DFT results

formula, symmetry, system, theory, remark, result
A-type La2O3, -, "vanadium-for-La substitution, most stable geometry for each charge state", HSE06, not checked against measurements, "lowest principal elastic dipole moment at charge +2 and EF = Ev (positive sign: defect expands the lattice) -3.2 eV; intermediate principal component of the defect elastic dipole in charge state +2, Fermi energy at the valence-band maximum, positive for a defect that expands the host -3.2 eV; largest principal value of the elastic dipole tensor in charge state +2 with the Fermi level at the VBM (positive for lattice expansion) 9.1 eV"
α-Al2O3, -, "N in an interstitial position, most stable geometry for each charge state", r²SCAN, the same atoms are lower as another defect; a doubtful state; not checked against measurements, "lowest principal elastic dipole moment at charge -3 and EF = Ev (positive sign: defect expands the lattice) 8.3 eV; intermediate principal component of the defect elastic dipole in charge state -3, Fermi energy at the valence-band maximum, positive for a defect that expands the host 38.7 eV; largest principal value of the elastic dipole tensor in charge state -3 with the Fermi level at the VBM (positive for lattice expansion) 43.0 eV"
β-Si3N4, -, "O-for-N substitution paired with a N monovacancy, most stable geometry for each charge state", DD-r2SCAN, the supercell may bias an open shell's anisotropy; not checked against measurements, "lowest principal elastic dipole moment at charge -1 and EF = Ev (positive sign: defect expands the lattice) -11.2 eV; intermediate principal component of the defect elastic dipole in charge state -1, Fermi energy at the valence-band maximum, positive for a defect that expands the host 1.6 eV; largest principal value of the elastic dipole tensor in charge state -1 with the Fermi level at the VBM (positive for lattice expansion) 12.3 eV"
monoclinic indium gallium zinc oxide InGaZnO4, P2/m, "Al-for-Ga substitution paired with the O self-interstitial, cation-ordered cell, minimum-energy defect configuration for every charge state", r²SCAN, not checked against measurements, "lowest principal elastic dipole moment at charge +2 and EF = Ev (positive sign: defect expands the lattice) 3.2 eV; intermediate principal component of the defect elastic dipole in charge state +2, Fermi energy at the valence-band maximum, positive for a defect that expands the host 14.6 eV; largest principal value of the elastic dipole tensor in charge state +2 with the Fermi level at the VBM (positive for lattice expansion) 21.3 eV"
w-AlN, -, "B-for-Al substitution paired with a Si-for-Al substitution, most stable geometry for each charge state", HSE06, not checked against measurements, "lowest principal elastic dipole moment at charge -1 and EF = Ev (positive sign: defect expands the lattice) -13.5 eV; intermediate principal component of the defect elastic dipole in charge state -1, Fermi energy at the valence-band maximum, positive for a defect that expands the host -10.3 eV; largest principal value of the elastic dipole tensor in charge state -1 with the Fermi level at the VBM (positive for lattice expansion) 5.5 eV"
MnP-type NiSi, Pnma, "Cr-for-Ni substitution paired with a Ni monovacancy, at the global minimum of its migration energy profile", PBEsol, a rival form or path lies close; not checked against measurements, lowest principal value of the force dipole tensor (positive when it dilates the crystal) -6.3 eV; intermediate principal elastic dipole component (sign convention: positive = expansive) -2.4 eV; maximum eigenvalue of the elastic dipole tensor Pij (positive = expansive) -0.1 eV
hcp Co, P63/mmc, Fe on Co's site, PBEsol, the same calculation in RPBE missed its lab check, lowest principal value of the force dipole tensor (positive when it dilates the crystal) 0.8 eV; intermediate principal elastic dipole component (sign convention: positive = expansive) 0.8 eV; maximum eigenvalue of the elastic dipole tensor Pij (positive = expansive) 2.2 eV
hexagonal close-packed Ru, -, substitutional Li, PBEsol, this method missed its lab check, lowest principal value of the force dipole tensor (positive when it dilates the crystal) -3.5 eV; intermediate principal elastic dipole component (sign convention: positive = expansive) -3.5 eV; maximum eigenvalue of the elastic dipole tensor Pij (positive = expansive) -1.3 eV
bixbyite In2O3, Ia-3, "Cu on In's site, in its lowest form at each charge", HSE06, the supercell may bias an open shell's anisotropy; not checked against measurements, "lowest principal elastic dipole moment at charge -1 and EF = Ev (positive sign: defect expands the lattice) -6.4 eV; intermediate principal component of the defect elastic dipole in charge state -1, Fermi energy at the valence-band maximum, positive for a defect that expands the host -2.4 eV; largest principal value of the elastic dipole tensor in charge state -1 with the Fermi level at the VBM (positive for lattice expansion) -0.1 eV"
α-Ti, P6_3/mmc, "Zr–vacancy pair, at the global minimum of its migration energy profile", RPBE, a rival form or path lies close; the same calculation in PBEsol missed its lab check, lowest principal value of the force dipole tensor (positive when it dilates the crystal) -3.0 eV; intermediate principal elastic dipole component (sign convention: positive = expansive) -0.3 eV; maximum eigenvalue of the elastic dipole tensor Pij (positive = expansive) 1.3 eV
β-Ga2O3, C2/m, "Ag on Ga's site, in its lowest form at each charge", HSE06, the supercell may bias an open shell's anisotropy; not checked against measurements, "lowest principal elastic dipole moment at charge +1 and EF = Ev (positive sign: defect expands the lattice) 2.5 eV; intermediate principal component of the defect elastic dipole in charge state +1, Fermi energy at the valence-band maximum, positive for a defect that expands the host 4.5 eV; largest principal value of the elastic dipole tensor in charge state +1 with the Fermi level at the VBM (positive for lattice expansion) 9.8 eV"
wurtzite GaN, P6_3mc, "Mn-for-Ga substitution, most stable geometry for each charge state", HSE06, not checked against measurements, "lowest principal elastic dipole moment at charge -1 and EF = Ev (positive sign: defect expands the lattice) 4.8 eV; intermediate principal component of the defect elastic dipole in charge state -1, Fermi energy at the valence-band maximum, positive for a defect that expands the host 4.8 eV; largest principal value of the elastic dipole tensor in charge state -1 with the Fermi level at the VBM (positive for lattice expansion) 6.8 eV"
B20 CoSi, P2_13, C-for-Si substitution, PBEsol, not checked against measurements, lowest principal value of the force dipole tensor (positive when it dilates the crystal) -11.9 eV; intermediate principal elastic dipole component (sign convention: positive = expansive) -2.0 eV; maximum eigenvalue of the elastic dipole tensor Pij (positive = expansive) -2.0 eV
monoclinic hafnium zirconium oxide HfZrO4, Pc, "Mg-for-Hf substitution paired with a N-for-O substitution, ordered alloy, lowest-energy configuration for each charge state", r²SCAN, not checked against measurements, "lowest principal elastic dipole moment at charge +3 and EF = Ev (positive sign: defect expands the lattice) 3.9 eV; intermediate principal component of the defect elastic dipole in charge state +3, Fermi energy at the valence-band maximum, positive for a defect that expands the host 7.2 eV; largest principal value of the elastic dipole tensor in charge state +3 with the Fermi level at the VBM (positive for lattice expansion) 16.6 eV"
C54-TiSi2, -, "In-for-Ti substitution paired with a Ti monovacancy, at the global minimum of its migration energy profile", r²SCAN, a rival form or path lies close; not checked against measurements, lowest principal value of the force dipole tensor (positive when it dilates the crystal) 0.6 eV; intermediate principal elastic dipole component (sign convention: positive = expansive) 9.2 eV; maximum eigenvalue of the elastic dipole tensor Pij (positive = expansive) 11.7 eV
diamond cubic Si, Fd-3m, "Sn–vacancy pair, at the global minimum of its migration energy profile", HSE06, the same calculation in r2SCAN missed its lab check, "lowest principal elastic dipole moment at charge -1 and EF = Ev (positive sign: defect expands the lattice) -20.5 eV; intermediate principal component of the defect elastic dipole in charge state -1, Fermi energy at the valence-band maximum, positive for a defect that expands the host -3.0 eV; largest principal value of the elastic dipole tensor in charge state -1 with the Fermi level at the VBM (positive for lattice expansion) 2.2 eV"